DFT results

TaWCo3Cu (space group R3m), -0.5% biaxial strain in the (0001) plane | LDA | atomic volume 11.8 Å^3/atom
orthorhombic lutetium orthoaluminate (space group Imma, orthorhombic), [100], [010] shear strain component = +1.5% | WC | theoretical lowest direct bandgap 4.480 eV
trigonal NbSiC₂ (space group P3m1, trigonal) | PET-OMat-S (machine-learned potential) | minimum optical phonon frequency ω_min at the Γ point (imaginary modes negative) 43.83 cm⁻¹
tetragonal Rb₂NaFeF₅ (space group P4/mbm, tetragonal) | PBE+U | unit cell dimension a 7.288 Å | cell length c 6.706 Å